First-principles data

formula; system; method; remark; result
In in place of one Cu atom 1.8 Å below the Cu(100) surface; -; rev-vdW-DF2; this method missed its lab check on pure metals; "substitutional impurity formation energy (μ_In set by gaseous InH3 minus 3/2 H2, μ_Cu by bulk solid Cu) -1.62 eV; segregation energy relative to the equivalent site 5.4 Å below the surface (negative if this site is favored) 0.13 eV"
substitutional Hf on the Al site at the 180° domain wall lying in the (10-10) plane of wurtzite AlN; -2% in-plane (0001) biaxial strain, zigzag inversion domain wall IDB*, charge +1, wall coverage of one defect per 92 Å², sideways motion with the wall held flat; HSE06 on r2SCAN+rVV10 geometries; not checked against measurements; clean-wall barrier for an equal wall area 3.769 eV
amorphous In-Ga-Zn oxide (In:Ga:Zn = 2:1:3); "O atom (of a hydroxyl; neighbours Zn at 2.00 Å (which has 4 O), In at 2.14 Å (5 O), In at 2.15 Å (5 O); H at 0.980 Å; 0.98 Å from the defect) at an O vacancy holding two H (charge +2; as one H on metal and a hydroxyl; the missing O was bonded to 1 In and 3 Zn; nearest metals Zn at 1.7 Å, Zn at 2.2 Å, Zn at 2.2 Å, In at 2.5 Å and Zn at 3.0 Å)"; LAK on r2SCAN geometries; "such values missed their lab check; a learned potential made the glass"; "oxygen-17 quadrupolar coupling C_Q -5.89 MHz; quadrupolar asymmetry 0.11"
amorphous InGaZnO4; "Zn atom (bonded to 4 O; to 5 O without the defect; 2.67 Å from the defect) at an O vacancy (charge 0; the missing O was bonded to 2 Ga and 1 Zn; nearest metals Ga at 2.3 Å, Zn at 2.7 Å, Ga at 3.1 Å, Ga at 3.2 Å and Zn at 3.5 Å)"; LAK on r2SCAN geometries; "such values missed their lab check; a learned potential made the glass; includes a lasting rearrangement of the glass"; C_Q(⁶⁷Zn) -26.6 MHz